First-principles data

bare TiN(100), surface Ti atom (bonded to 5 N, and to O of the adsorbate; 0.1 Å below the adsorbate-free surface's top heavy atom; one of 3 alike) beside intact adsorbed tricarbonyl(2,3-dimethylbutadiene)ruthenium, coverage 0.86 per nm²; PBEsol ΔSCF on r²SCAN+rVV10 geometries (remark: its lab check passed, but had no case like this); core-level Ti 2p3/2 binding-energy shift (relative to the substrate's own line): 0.16 eV
hydroxylated (001) face of anatase-phase TiO₂ bearing 4.7 terminal OH groups per square nanometer, Ti atom (in C6H15O3Ti; bonded to 3 O, and to 2 O of the surface) of the adsorbed product of the step O-Ti(OiPr)3* + H2O → O-Ti(OH)(OiPr)2* + iPrOH (earlier: Ti(OiPr)4 binds at O-H and loses OiPr as iPrOH), coverage 0.78 per nm²; HSE06 ΔSCF on r²SCAN+rVV10 geometries (remark: its lab check passed, but had no case like this; the real surface's full reconstruction is left out; the product may have lower forms; less sure for a transition metal in a compound); core-level Ti 2p3/2 binding-energy shift (relative to the substrate's own line): -0.61 eV
bare TiSi₂ (001) substrate (C54 phase), surface Ti atom (bonded to 8 Si, and to N of the adsorbate; 0.2 Å above the adsorbate-free surface's top heavy atom; one of 2 alike) beside intact adsorbed HfCp(NMe2)3, coverage 0.64 per nm²; RPBE ΔSCF on r²SCAN+rVV10 geometries (remark: its lab check passed, but had no case like this; the thin slab distorts; the surface is metastable, as it has a lower form; partly dissociated, with a bond stretched by over 18%); core-level Ti 2p3/2 binding-energy shift (relative to the substrate's own line): 0.68 eV